Calculated properties

Formula & Case & Functional & Remark & E − 0.875 E(perovskite CaTiO3) − 0.125 E(perovskite BaZrO3) [meV per formula unit] \\
\hline
CaTiO3 (perovskite, 8 f.u. cell, 1 Ba in place of Ca, 1 Zr in place of Ti) & one quasi-random cell, stress-free & GGA-PBEsol & not checked against measurements; the perovskite cell's tilts and polarity may come from its cation order & 123.3 \\